Calculated properties

Crystal, Case, Method, Remark, Result
heavily doped InP (F-43m) with 3.7% substitution of P by Te ([Te] = 7.3×10²⁰ cm⁻³), "ordered neutral dopants, r2SCAN+rVV10 lattice parameters of the pristine host, spin-orbit coupling neglected", LAK on r2SCAN geometries, not checked against measurements; the sampled k-points may miss some valleys, Fermi level relative to the conduction band minimum of the undoped host at the same electron concentration with a jellium background 0.838 eV
polar orthorhombic (Pca21) ZrO2 with Ti on 3.12% of the cation sites, "mechanically free, single Zr31TiO64 SQS, monodomain, long axis as 1, polarization as 3, sign of P taken from the fluorite reference", DFT (PBEsol), not checked against measurements, elastic stiffness coefficient c44 (Voigt notation) 80 GPa; elastic stiffness coefficient c55 (Voigt notation) 80 GPa; elastic stiffness coefficient c66 (Voigt notation) 118 GPa
formation of [NbF4(OH)(H2O)] and H2O from [NbOF3(H2O)2] and HF in aqueous solution, -, DLPNO-CCSD(T)/CBS//B3LYP-D4 plus ωB97M-V/SMD solvation with no outer waters, "not checked against measurements, and ωB97M-V/SMD's mean absolute error on binding constants is 8.1 log units", log K at 25 °C -3.2
gas-phase reaction SnCl2(NH3) → SnCl2 + NH3, -, a collision-limit estimate on ωB97M(2)//PBE0-D3(BJ), not checked against measurements, log10 of an upper bound on the high-pressure rate constant in s⁻¹ at 200 °C 7.2; log10 of an upper bound on the high-pressure rate constant in s⁻¹ at 300 °C 8.8; log10 of an upper bound on the high-pressure rate constant in s⁻¹ at 400 °C 10.0
"free-standing GeO2 in the rutile structure (P42/mnm, (101) slab, thickness = 6 cation layers)", "2×1 supercell, 5 H2O adsorbed on each surface per 46 Å² cell", PBEsol on r2SCAN+rVV10 geometries, not checked against measurements; some molecules are loosely bound and turn easily; sensitive to the arrangement of H, absolute value of the vacuum-level discontinuity across the film 0.00 eV
one N atom replacing one O atom in amorphous In-Zn oxide (In:Zn atomic ratio 5:1), in place of an O atom that had two Zn neighbors at 1.86 and 1.98 Å and one In neighbor at 2.04 Å, DFT (r2SCAN), "a learned potential made the glass; not checked against measurements, and a related check on crystals missed; a single hole may be bound too weakly; one site in one model", (+1/0) thermodynamic transition level below the conduction band edge 0.38 eV; (+1/0) thermodynamic transition level above the valence band edge 0.51 eV
"initially bare anatase TiO2(101), after replacing 3.4 O per nm² by 2 F each", 1.16 nm² cell, rev-vdW-DF2//r2SCAN+rVV10, -, "vacuum-level shift ΔE_vac from the unmodified surface, with the slab-interior potential as reference 1.26 eV"
amorphous In-Ga-Zn oxide (In:Ga:Zn = 1:3:2), "O atom (bonded to 2 Ga and 1 Zn; 3.22 Å from the defect) at an O vacancy (charge +2; the missing O was bonded to 1 In and 2 Ga; nearest metals Ga at 2.3 Å, In at 2.3 Å, Ga at 2.8 Å, Ga at 3.2 Å and Ga at 3.2 Å)", DFT (r2SCAN), "not checked against measurements; a learned potential made the glass; without the cell's charged background, about 0.2 eV higher per unit of positive charge; with the core hole its sign may differ", O 1s BE shift (initial state only) vs. mean O BE of the defect-free film 0.07 eV; initial-state O 1s core-level binding energy shift relative to the same atom in the defect-free structure -0.29 eV